DFT results

Task: estimate the DD-r²SCAN result for substitutional strontium on the hafnium site in monoclinic hafnium dioxide in #14 (total magnetization (μB): 1 for q = -1, 0 for q = -2) (remark: one charge is never the lowest (negative U); the host also self-traps holes; such values missed their lab check).
Answer: vertical optical ionization energy, hole to the valence band, initial charge state -1 3.25 eV